Calculated properties

* ZnSiN2 [R3m], (11-20) surface, 7.6 Å film: optB88-vdW (remark: doubtful: it includes the strain energy of another functional's geometry) surface energy σ 1.49 J m-2
* gallium monotelluride [R3m], ultrathin sheet, number of layers: 2: rSCAN harmonic average of the effective mass of holes over crystal directions 1.563 m_e